Formula  Symmetry  Case  Theory  Result
Ba2ZnTeO6  Fm-3m  +2% biaxial strain in the (001) plane, other dimensions held  PBEsol  mean NN distance 2.168 Å; shortest center-to-vertex distance in the O coordination polyhedron 1.964 Å; longest center-to-vertex distance in the O coordination polyhedron 2.189 Å
Co3Ni2Si10  No. 71  +2.4% uniaxial strain along [100], other dimensions held  PBE  mean NN distance 2.315 Å; shortest center-to-vertex distance in the Ni coordination polyhedron 2.352 Å; longest center-to-vertex distance in the Ni coordination polyhedron 2.388 Å
MoReTe4  -  isolated sheet  PBEsol  mean NN distance 2.682 Å; geometric thickness (center to center of the outermost atoms) 4.029 Å; lattice parameter a 3.359 Å; b 6.177 Å; average distance from the Te site to its 3 nearest neighbors 2.724 Å
AlBi2O6Ti  No. 123  on the lattice of Gd2TiAlO6  PBEsol  mean NN distance 2.034 Å; average distance from the Bi site to its 12 nearest neighbors 2.678 Å
Te8TiW  No. 89  +2.4% biaxial strain in the (001) plane, other dimensions held  PBEsol  mean NN distance 2.827 Å; shortest center-to-vertex distance in the W coordination polyhedron 2.822 Å; longest center-to-vertex distance in the W coordination polyhedron 2.822 Å
S4SnZr  -  isolated sheet  PBE  mean NN distance 2.569 Å; geometric thickness (center to center of the outermost atoms) 2.929 Å; lattice parameter a 3.674 Å; b 6.468 Å; average distance from the Zr site to its 6 nearest neighbors 2.587 Å
Br6Cu2Mn  -  isolated sheet, +1.5% biaxial strain in its plane  PBE  mean NN distance 2.377 Å; geometric thickness (center to center of the outermost atoms) 2.970 Å; shortest center-to-vertex distance in the Br coordination polyhedron 2.359 Å; longest center-to-vertex distance in the Br coordination polyhedron 2.520 Å
NbO4Zr  No. 123  +1.12% shear strain between [110] and [001]  PBEsol  mean NN distance 2.152 Å; shortest center-to-vertex distance in the O coordination polyhedron 2.147 Å; longest center-to-vertex distance in the O coordination polyhedron 2.543 Å